DFT results

At the r2SCAN+rVV10 level, LiPuS$_4$Sb (Imma, orthorhombic) shows an electron effective mass along the b axis of 6.5 m₀, a m$_e$*[001] of 18 m₀ and a m$_e$* along a of 35 m₀.

According to r2SCAN+rVV10, CdCl$_5$K$_2$Li (Cmc2$_1$, orthorhombic) has a m$_e$* along a of 0.44 m₀, an electron effective mass along the b axis of 0.55 m₀ and a m$_e$*[001] of 0.63 m₀.